DFT results

| Compound | Symmetry | Method | Result |
|---|---|---|---|
| Y2MnN3 | Immm | DFT-r2SCAN | ΔE to next VB (same spin) 0.03 eV |
| NaLi₂NpCl₆ | #146 | DFT-r2SCAN | ΔE to next VB (same spin) 0.10 eV; energy separation between the spin-up and spin-down valence-band maxima 2.71 eV |
| FeHfF₆ | #71 | r2SCAN+U | ΔE to next VB (same spin) 2.19 eV |
| NaUBr₆ | #5 | r2SCAN+U | ΔE to next VB (same spin) 0.02 eV |
| RbLiPu2Br8 | P2/m | r2SCAN+rVV10 | ΔE to next VB (same spin) 0.00 eV; energy separation between the spin-up and spin-down valence-band maxima 1.38 eV |
| Bi₃FeO₇ | #4 | r2SCAN+U | ΔE to next VB (same spin) 0.32 eV |
| K₃CrW₂O₉ | #164 | r2SCAN+U | ΔE to next VB (same spin) 0.13 eV |
| KCaUCl₆ | #163 | r2SCAN+U | ΔE to next VB (same spin) 0.00 eV |
| RbMnSb | #129 | r2SCAN+rVV10 | ΔE to next VB (same spin) 0.00 eV |
| Cs₂Cu(CO₃)₂ | #12 | DFT-r2SCAN | ΔE to next VB (same spin) 0.18 eV |
| LaMnN₃ | #12 | DFT-r2SCAN | ΔE to next VB (same spin) 0.13 eV |
| Sr₃Mn₂TaO₉ | #164 | r2SCAN+U | ΔE to next VB (same spin) 1.02 eV |
| KMgFe(PO₄)₂ | #14 | r2SCAN+U | ΔE to next VB (same spin) 0.00 eV |
| ZnRhF₆ | #163 | DFT-r2SCAN | ΔE to next VB (same spin) 0.00 eV |
| K₂InPuCl₈ | #10 | r2SCAN+rVV10 | ΔE to next VB (same spin) 0.09 eV; energy separation between the spin-up and spin-down valence-band maxima 2.07 eV |
| Li₄ScOsO₆ | #5 | DFT-r2SCAN | ΔE to next VB (same spin) 0.07 eV |